DFT results

* CdHgZnTe3 in P3m1, #156: r²SCAN elastic stiffness constant C33 77.74 GPa, elastic stiffness constant C44 14.39 GPa, Poisson's ratio (Voigt–Reuss–Hill average) 0.329, polycrystalline P-wave velocity 3.178 km/s, S-wave velocity of the polycrystalline material 1.603 km/s, Debye temperature derived from elastic moduli 167.0 K